## amorphous Al-Y-Ti-O (cation ratio Al:Y:Ti = 74:15:11)
r2SCAN+rVV10 results
remark: a learned potential made the glass
density: 3.68 g/cm³

## amorphous S-Se-P (24 at.% Se and 13 at.% P, balance S)
r2SCAN+rVV10 results
remark: a learned potential made the glass
density: 2.57 g/cm³